Simulation summary

compound & case & functional & remark & result \\
\hline
vertically stacked bilayer of SnSSe over SnSe2 (SnSSe ordered S-Sn-Se from below) at the midway point between AbC AbC and AbC BcA stacking & sites lettered from the bottom, anions in capitals, strained to a common lattice & rev-vdW-DF2 & not checked against measurements; sensitive to the choice of valence shells & energy relative to AbC AbC stacking 35.65 meV per unit cell; interlayer spacing between the facing atomic planes 3.088 Å \\
parallel heterobilayer of MgCl2 on PtSe2 with AbC BcA stacking & sites lettered from the bottom, anions in capitals, strained to a common lattice & r2SCAN+rVV10 & not checked against measurements & energy relative to AbC AbC stacking -3.77 meV per unit cell; interlayer spacing between the facing atomic planes 3.213 Å; electrostatic potential step (vacuum above minus below) 132.8 mV; interlayer shear mode of rigid layers 17.6 cm-1; interlayer breathing mode of rigid layers 34.6 cm-1; electron transfer from the lower layer to the upper -3.38 ×10¹² cm⁻² \\
HfSSe monolayer (Se-Hf-S from the bottom) on HfS2, the upper layer displaced by 5/12 of the long diagonal of the cell relative to AbC CaB stacking & sites lettered from the bottom, anions in capitals, strained to a common lattice, AbC AbC is at 1/3 & r2SCAN+rVV10 & not checked against measurements & energy relative to AbC AbC stacking 11.11 meV per unit cell; interlayer spacing between the facing atomic planes 3.152 Å; electrostatic potential step (vacuum above minus below) 30.3 mV \\
vertically stacked bilayer of PtSSe over SnS2 (PtSSe ordered Se-Pt-S from below) at the midway point between AbC AbC and AbC BcA stacking & sites lettered from the bottom, anions in capitals, strained to a common lattice & rev-vdW-DF2 & not checked against measurements; sensitive to the choice of valence shells & energy relative to AbC AbC stacking 19.03 meV per unit cell; interlayer spacing between the facing atomic planes 3.077 Å \\